Calculated properties

[HSE06 on r²SCAN geometries] amorphous In-Ga-Zn-O (In:Ga:Zn = 1:4:1), metal with a share of the trapped electrons at an O vacancy (charge 0) (remark: such values missed their lab check, which had only other elements; a learned potential made the glass; some sites may ionize in a larger cell; some sites include a lasting rearrangement of the glass): average absolute ¹¹⁵In quadrupole coupling constant C_Q over 10 sites occupied by In = 279 MHz, magnitude of the ¹¹⁵In NQCC C_Q, lowest of 10 In-occupied sites = 103 MHz, upper end of the range of ¹¹⁵In C_Q magnitudes at 10 indium sites = 511 MHz, 1σ variation over 10 In sites in the unsigned ¹¹⁵In NMR quadrupolar coupling C_Q = 134 MHz
[rev-vdW-DF2//r²SCAN+rVV10] H-terminated Si(001)-(2×1) slab with both in-plane lattice constants changed by −3.0%, neutral S atom on Si's site, 2.22 nm² cell (remark: r2SCAN+rVV10 missed its lab check; a carrier lies partly on the slab's underside; a state is metallic, and so sensitive to the k-mesh): segregation energy from the ninth atomic layer to the top atomic layer, with that site's H gone to the gas as ½ H2 (negative if favourable) = -1.13 eV
[HSE06 on r²SCAN geometries] ZrO₂ (P2₁/c, no. 14), baddeleyite structure, axes a < b < c, β = 99°, in tension along [001], other stresses relaxed (remark: the same calculation in r2SCAN missed its lab check; the functionals may not fail in the same way): ideal strength in tension, estimated at the strain where the r2SCAN stress peaks = 15.6 GPa
[r²SCAN on HSE06 geometries] ZrSiO₄ (I4₁/amd, no. 141), Al–Y complex (Al_Si–Y_Zr), charge -1, spin 1/2, about Cs symmetry: combined contribution of all aluminum atoms to the net spin magnetisation = -0.01 electrons, combined contribution of all oxygen atoms to the net spin magnetisation = 1.03 electrons, combined contribution of all silicon atoms to the net spin magnetisation = 0.00 electrons, combined contribution of all yttrium atoms to the net spin magnetisation = -0.01 electrons, combined contribution of all zirconium atoms to the net spin magnetisation = -0.02 electrons
[DD-r²SCAN] monoclinic HfO2 (P21/c), Sn on Hf's site next to interstitial H, net spin 0 μB at charge -1 and 1 μB at charge -2, in a metastable form at charge -2 (remark: one charge is never the lowest (negative U); the pair isn't bound at some charges; such values missed their lab check): vertical optical transition energy for electron ionization at q = -2 = 2.26 eV
[RPBE] diffusion of the pair of substitutional P and a vacancy on Si sites along the (114)[1-10] symmetric tilt grain boundary in C11b WSi2 (remark: not checked against measurements): defect segregation energy with respect to bulk WSi₂ (negative = bound) = -1.54 eV
[PBEsol ΔSCF on r²SCAN+rVV10 geometries] bare C54-TiSi2(001), surface Si atom (bonded to 2 Si and 4 Ti, and to Ti of the adsorbate; 0.1 Å below the adsorbate-free surface's top heavy atom) beside reacted TiCp(NMe2)3 (split into C6H18N3Ti (on Si and Ti) and C5H5 (on Ti)), coverage 0.64 per nm² (remark: its lab check passed, but had no case like this; the thin slab distorts; the surface is metastable, as it has a lower form; other products may be lower): Si 2p3/2 core-level binding energy relative to E_F (calibrated against one experimental peak) = 99.05 eV, Si 2p3/2 core-level shift with respect to the substrate line = -0.10 eV
[LAK on r²SCAN geometries] amorphous oxide of Ga and Zn in the atomic ratio 2:1, O atom (bonded to 3 Ga; to 2 Ga and 1 Zn without the defect; 2.40 Å from the defect) at an O vacancy (charge +2; the missing O was bonded to 2 Ga and 1 Zn; nearest metals Ga at 1.9 Å, Ga at 2.0 Å, Zn at 2.0 Å, Zn at 3.2 Å and Ga at 3.3 Å) (remark: such values missed their lab check; a learned potential made the glass; includes a lasting rearrangement of the glass): ¹⁷O quadrupolar coupling constant C_Q = 4.05 MHz